Computed values

crystal  space group  system  theory  remark  defect formation energy at the valence band maximum (q = +1) [eV]
As4 Sn1 Sr3  Pnma  Se_As defect, growth environment most conducive to this defect, lattice site 4c (0.18, 0.25, 0.79)  r²SCAN+rVV10 with HSE06 band edges  further charges may be stable  0.37